Task: estimate the vdW-DF-cx result for C12H8Br2AgN4 [P-1] (remark: doubtful: a missing or small moment may come from starting with too little spin, or none).
Answer: average DOS within approximately ±0.4 eV of the Fermi level 0.104 states/eV per atom

Q: What does PBEsol+D3(BJ) give for Au₂Cu₂SnBi [Cmcm]?
A: The average DOS within approximately ±0.4 eV of the Fermi level is 0.349 states/eV per atom.

Q: What does DFT-PBEsol give for AuPd₅Sn₆ [P3̄m1]?
A: The average DOS within approximately ±0.4 eV of the Fermi level is 0.401 states/eV per atom.

Q: What does DFT-PBEsol give for copper(II) aluminate [Fd3̄m] (uniaxial strain ∥ [111]: +1%, transverse dimensions constant)?
A: The average DOS within approximately ±0.4 eV of the Fermi level is 0.487 states/eV per atom, the spin polarization around the Fermi energy is -69.33 %, the maximum atom-resolved spin moment is 0.633 Bohr magnetons, the total energy per atom referenced to zero strain is 0.732 meV atom⁻¹ and the longitudinal stress in uniaxial tension (+) or compression (−) is 2.960 GPa.

Task: estimate the SOGGA11 result for Ti₂NbMo₅ [I4/mmm].
Answer: average DOS within approximately ±0.4 eV of the Fermi level 0.993 states/eV per atom

Q: What does GAM give for InGaBi2 [R3m]?
A: The average DOS within approximately ±0.4 eV of the Fermi level is 0.142 states/eV per atom.

Q: What does hybrid DFT (HSE06) give for Cs₃NaO₈ [C2/m]?
A: The average DOS within approximately ±0.4 eV of the Fermi level is 0.652 states/eV per atom.

Q: What does DFT (r2SCAN) give for Sc₃Ag₃VTe₈ [R3̄m] (at 3 GPa)?
A: The average DOS within approximately ±0.4 eV of the Fermi level is 0.327 states/eV per atom, the spin polarization around the Fermi energy is 42.56 % and the maximum atom-resolved spin moment is 1.899 Bohr magnetons.